Task: estimate the HSE06-D3(BJ)//r2SCAN+rVV10 result for the reaction N-H* + B(OiPr)3 → N-B(OiPr)2* + iPrOH (first ligand exchange) on β-Si3N4(0001) with respective NH2 and NH surface densities of 6.0 and 6.0 nm⁻² (simulation cell of area 1.50 nm²).
Answer: vacuum-aligned lowest empty level of the slab after reaction and purge of any gaseous product -0.76 eV

Task: estimate the HSE06-D3(BJ)//r2SCAN+rVV10 result for the reaction O-H* + O-Ta(OEt)4* → (O)2Ta(OEt)3* + EtOH (later ligand exchange; following O-H* + Ta(OEt)5 → O-Ta(OEt)4* + EtOH; the grafted Ta is bonded to one O and one OH of the surface) on a-SiO2 surface with an areal OH density of 4.1 × 10¹⁴ cm⁻² (simulation cell of area 1.45 nm²) (remark: one patch of a glass that a learned potential made).
Answer: vacuum-aligned lowest empty level of the slab after reaction and purge of any gaseous product -1.26 eV

Task: estimate the r2SCAN+rVV10 result for the etch step (*Ge)SiH2F + HF(g) → *GeH + SiH2F2(g) (HF breaking the last Si-Ge back bond) on Ge(111) surface with each topmost Ge atom bonded to one H atom (in-plane cell area of 1.25 nm²) (remark: its k-points omit Γ, so the gap may be too wide).
Answer: lowest unoccupied eigenvalue of the reacted slab, referenced to the vacuum level, with no gas-phase products present -3.20 eV